Computed values

Crystal, Space group, Case, Method, Remark, Result
ordered Hg0.5Zn0.5Se0.5S0.5, R3m, -, r2SCAN+rVV10, -, average volume per atom 23.9 Å³ per atom
Sr5Pt4, Pnma, -, DFT (r2SCAN), -, computed band gap 0.00 eV
Bi2CuFeO6, R3, -, r2SCAN+U+rVV10, -, shear elastic modulus 60 GPa; Young's modulus 156 GPa
Sm2O2Se, P-3m1, -, hybrid DFT (HSE06), 4f levels left out, computed E_g^dir 3.52 eV
Mn13Fe2, P-1, -, DFT (r2SCAN), -, shear elastic modulus 60 GPa; Young's modulus 146 GPa
Al2GeO5, Pnnm, -, GW (G0W0@r2SCAN), -, computed band gap 7.18 eV
CuNi3O6, Cmmm, "u: 8.5, double counting: following, bands: pbesol, kelvin: 600", "PBEsol+DMFT at 600 K with U = 8.5 eV, paramagnetic", -, "computed paramagnetic-phase band gap from dynamical mean-field theory 0.0 eV; largest long-time local moment (z component, paramagnetic DMFT) 0.87 Bohr magnetons; maximum instantaneous local moment along a single axis (DMFT) 1.38 Bohr magnetons"
(011)-oriented La3Mn4Sn4 surface, Immm, -, DFT (r2SCAN), -, vacuum work function 3.06 eV